CaLaPt (Amm2, No. 38) by r2SCAN meta-GGA → density of states at the Fermi energy 0.76 per eV per atom